We ran HSE06 on three-coordinated Ge defect (2 × Ge, 1 × O neighbors) near the interface of Ge(001) with Al2O3 (0.8 Å below the upper Al2O3/Ge(001) interface (interface 1), in the Ge) (remark: one site in one model; this method failed its lab check on Si and SiC) and found that its defect level (0/-1) above EV of germanium is 0.10 eV. When an O atom (bonded to 1 In, 1 Ga and 2 Zn; 2.92 Å from the defect) at an O vacancy (charge +2; the missing O was bonded to 1 In, 1 Ga and 2 Zn; nearest metals Zn at 2.1 Å, Zn at 2.2 Å, Ga at 2.2 Å, In at 2.3 Å and Ga at 2.9 Å) in amorphous phase of InGaZnO4 (3 K/ps quench) is calculated with r2SCAN (remark: such values missed their lab check; a learned potential made the glass), the C_Q (e²qQ/h) of ¹⁷O is 2.95 MHz and the quadrupole asymmetry parameter η is 0.89. We ran PBEsol + Boltzmann transport on CsCl-type RuAl(211) with a flat, clean surface (primitive surface cell) (remark: the same calculation in r2SCAN missed its lab check on pure metals) and found that its complement of the specularity parameter, 1 - p (0 for specular scattering) is 0.783, its excess resistivity × film thickness per surface, thick-film limit, mean over current directions is 8.53 μΩ cm nm, its surface-scattering contribution to the resistivity–thickness product per surface, thick-film limit, current along [01-1] is 7.56 μΩ cm nm, its surface-scattering contribution to the resistivity–thickness product per surface, thick-film limit, current along [1-1-1] is 9.50 μΩ cm nm, its diffuse scattering fraction 1 - p before relaxation (0 for specular scattering) is 0.809 and its fully diffuse value of one surface's contribution to (ρ − ρ0)d in a thick film is 10.89 μΩ cm nm. When the reaction [C11H19O2]* + Mo(CO)6 → [C11H19O2]Mo(CO)5* + CO at a full inhibitor layer of 2,2,6,6-tetramethyl-3,5-heptanedione (enol) (bound by Hthd + NH2* → C11H19O2* + NH3; 1.7 per nm²), less one molecule per cell, on a-Si3N4 with an areal density of 4.3 per nm² for NH2 and 4.3 per nm² for NH (1.16 nm² slab cell, gas phase at 10 Pa) is calculated with transition-state theory on rev-vdW-DF2//r²SCAN+rVV10 (remark: not checked against measurements; its edge-sharing tetrahedra may be unusually reactive; one patch of a glass that a learned potential made; the reference layer relaxed to a lower form; the slab has a lower form; with estimated vibrations), the lg(r_net / s⁻¹) per site, competing pathways excluded, T = 150 °C is -14.4, the lg(r_net / s⁻¹) per site, competing pathways excluded, T = 250 °C is -11.7 and the lg(r_net / s⁻¹) per site, competing pathways excluded, T = 350 °C is -9.9. When gaseous C3F3 (name: trifluoropropargyl radical) is calculated with binary-encounter-Bethe (BEB) theory on Hartree-Fock orbitals with an ωB97M-V threshold (remark: not checked against measurements), the total EI cross section (70 eV) is 6.92 Å², the total EI cross section (100 eV) is 7.31 Å², the total EI cross section (200 eV) is 6.55 Å², the total EI cross section (500 eV) is 4.25 Å² and the total EI cross section (1000 eV) is 2.69 Å². We ran rev-vdW-DF2//r²SCAN+rVV10 on the reaction Sc(py)2* + 3 F* → Sc vacancy + ScF3(py)2(g) (py = pyridine) at a top Sc atom (originally bonded to 5 F) on ScF3(100) at its fivefold site (surface area of 1.62 nm² per cell) (remark: not checked against measurements; a state may be metastable; the vacancy's form may be peculiar to r2SCAN+rVV10) and found that its desorption energy of the etching product is 4.42 eV. When the reaction O-Zr(C5H5)(NMe2)2* + O3 → O-Zr(NMe2)2(C5H5O3)* (oxidant's insertion; following O-H* + ZrCp(NMe2)3 → O-Zr(C5H5)(NMe2)2* + HNMe2; the grafted Zr is bonded to one O of the surface) on α-cristobalite SiO2(101) with 4.9 single silanols per nm² (1.63 nm² cell) is calculated with transition-state theory on rev-vdW-DF2//r²SCAN+rVV10 (remark: not checked against measurements; an electron probably moves on adsorption; one determinant describes ozone poorly; the surface has already gained unpaired spins), the base-10 logarithm of the rate constant (s⁻¹) at 100 °C, with the adsorbed state as the initial state is 5.0, the base-10 logarithm of the rate constant (s⁻¹) at 200 °C, with the adsorbed state as the initial state is 6.4, the base-10 logarithm of the rate constant (s⁻¹) at 300 °C, with the adsorbed state as the initial state is 7.3 and the base-10 logarithm of the rate constant (s⁻¹) at 400 °C, with the adsorbed state as the initial state is 7.9. We ran scalar-relativistic ωB97M-V on an isolated pair of neutral Fe and Cs atoms (lowest electronic state found, head-on collision, by centre-of-mass energy) (remark: not checked against measurements) and found that its distance of closest approach at 1 eV is 2.208 angstrom, its distance of closest approach at 3 eV is 1.953 angstrom, its distance of closest approach at 10 eV is 1.646 angstrom, its distance of closest approach at 30 eV is 1.381 angstrom, its distance of closest approach at 100 eV is 1.100 angstrom and its distance of closest approach at 300 eV is 0.866 angstrom. We ran scalar-relativistic r²SCAN on an isolated pair of neutral Fe and Sn atoms (lowest electronic state found) and found that its ΔE from the lowest to the next-lowest electronic configuration found at R = 0.35 Å is 0.91 eV, its ΔE from the lowest to the next-lowest electronic configuration found at R = 0.5 Å is 0.08 eV, its ΔE from the lowest to the next-lowest electronic configuration found at R = 0.6 Å is 0.46 eV, its ΔE from the lowest to the next-lowest electronic configuration found at R = 0.7 Å is 0.21 eV, its ΔE from the lowest to the next-lowest electronic configuration found at R = 0.8 Å is 0.12 eV and its ΔE from the lowest to the next-lowest electronic configuration found at R = 0.9 Å is 0.82 eV. We ran PBEsol on a single Sn atom adsorbed on clean AlN(10-10) (adsorption only, no surface reaction) (remark: the same calculation in r2SCAN+rVV10 missed its lab check; the program warned about an electronic state) and found that its −E_ads, relative to the free atom (positive for stable adsorption) is 3.00 eV. We ran RPBE on rescaled rev-vdW-DF2 geometries on one Ni atom filling a monovacancy 2.2 Å beneath the W(110) surface (remark: the same calculation in rev-vdW-DF2 missed its lab check on pure metals) and found that its substitutional incorporation energy of Ni from its ferromagnetic elemental solid, with the displaced W placed in solid W is 0.93 eV and its E_segr from a like site at 4.4 Å depth to this site (negative if exothermic) is -0.11 eV. We ran r2SCAN on one impact of a neutral 50 eV Ar atom on bare (100) face of Si with tilted dimers in p(2×2) periodicity (incident at 75° from the normal, on a line that passes 0.90 Å from Si at the top and 1.96 Å from Si 0.7 Å below the top, slab at 0 K, at the moment of the greatest force on the projectile) (remark: not checked against measurements; one trajectory, not a mean) and found that its potential energy relative to the slab at rest and the projectile at infinity is 9.50 eV.